Computed values

- Co1 Cr3 Li4 O8 (space group No. 10): r2SCAN+U E$_{hull}$ 5 meV per atom, D$_{calc}$ 4.51 g/cm3
- F2 Hg1 Mn1 (space group No. 166): r2SCAN+U+rVV10 NN Mn–F separation 2.13 angstrom, NN Hg–F separation 3.11 angstrom
- Na3PdIn2O6 (space group C2/m): HSE06 theoretical energy band gap 2.04 eV
- Cu6 Nb1 Te8 V1 (space group No. 111): r2SCAN r2SCAN band gap before spin-orbit correction 0.81 eV
- Au1 Br6 Pd2 (space group No. 12): r2SCAN+rVV10 E$_{hull}$ 84 meV per atom, cohesive energy E$_c$ 2.63 eV atom⁻¹, D$_{calc}$ 5.40 g/cm3, SOC-corrected formation energy -0.229 eV atom⁻¹
- Cl6 Cs1 Li1 U1 (space group No. 149): r2SCAN+U formation enthalpy -2.17 eV atom⁻¹
- CoRh2Ir (space group Cm): r2SCAN NN Co–Ir separation 2.63 angstrom, NN Co–Rh separation 2.63 angstrom, NN Rh–Ir separation 2.64 angstrom
- I1 Na1 Ni1 O6 (space group No. 149): r2SCAN V$_{zz}$(Na) -0.68 ×10²¹ V/m², asymmetry parameter η of the Na EFG tensor 0.00, Na NQCC (absolute value) 1.70 MHz, maximum sodium nuclear quadrupole resonance (NQR) frequency 0.849 MHz, V$_{zz}$(Ni) 0.87 ×10²¹ V/m², asymmetry parameter η of the Ni EFG tensor 0.00
- Co1 Si3 Tb1 (space group No. 107): r2SCAN Tb 5d projected DOS at the Fermi level (states/eV per Tb atom) 0.21, Co 3d projected DOS at the Fermi level (states/eV per Co atom) 0.42, Si 3p projected DOS at the Fermi level (states/eV per Si atom) 0.20
- B1 Ca1 Ir1 (space group No. 64): r2SCAN Ir 5d orbital occupancy per atom 8.1, E$_F$-referenced center of mass of the occupied Ir 5d partial DOS -3.01 eV, B 2p orbital occupancy per atom 2.7, E$_F$-referenced center of mass of the occupied B 2p partial DOS -3.44 eV
- Ag2 F8 La1 Zn1 (space group No. 2): r2SCAN density of states at the Fermi energy 0.56 per eV per atom
- Co3 Ni2 Rh1 (space group No. 70): r2SCAN V$_{zz}$(Ni) -0.93 ×10²¹ V/m², asymmetry parameter η of the Ni EFG tensor 0.76, Ni NQCC (absolute value) 3.63 MHz, maximum nickel nuclear quadrupole resonance (NQR) frequency 1.98 MHz, V$_{zz}$(Rh) -1.05 ×10²¹ V/m², asymmetry parameter η of the Rh EFG tensor 0.29